First-principles data

- trigonal Sn6Cu3AuCo2 in P312: MACE-MPA-0 (machine-learned potential) lowest zone-center optical phonon frequency (negative if imaginary) 61.31 1/cm